Calculated properties

| compound | symmetry | case | functional | remark | calculated electronic band gap [eV] | experiment |
|---|---|---|---|---|---|---|
| VTi2SiC4 | P3m1 | uniaxial [11-20] strain of -1.5% | HSE06 | - | 0.0 | - |
| SrPbLaTaO6 | Cm | fixed BaSrLaTaO6 cell | DD-PBE0 | - | 4.7 | - |
| wurtzite ZnSe | - | biaxially strained by +1% in the (11-20) plane | v2-sregTM | - | 1.6 | unstrained ZnSe (wurtzite, P63mc): band gap 2.83 eV |
| ScTiMn4 | F-43m | - | HSE06 | doubtful | 0.0 | - |
| PbCdSn2Se4 | Pmmm | - | N12 | - | 0.0 | - |
| InCdSb | P63mc | - | rSCAN | - | 0.0 | - |
| AgTeO | P1 | biaxially strained by -2% in the (001) plane | HSE12 | - | 1.3 | - |
| Ba4N2HI | R-3m | +2.25% uniaxial strain along [0001], other dimensions held | r2SCAN | - | 1.4 | - |
| AuCNS | R3m | - | WC | - | 0.8 | - |
| Ba2In3Sn | Cm | - | PBEsol | - | 0.0 | - |
| InGaAl2Sb4 | P-4m2 | - | r2SCAN0 | - | 1.8 | - |
| AuCu | Pmmn | - | LAK | - | 0.0 | - |
| ordered In0.25Al0.75P | P-4m2 | at 2 GPa | PBE0-1/3 | - | 3.3 | - |
| SrSc2O4 | Fd-3m | - | AM05 | - | 3.5 | - |
| MgAl2B6 | P6/mmm | - | r2SCAN | - | 0.0 | - |
| Ga2At3 | I41/amd | biaxially strained by -0.75% in the (110) plane | TPSS | - | 0.0 | - |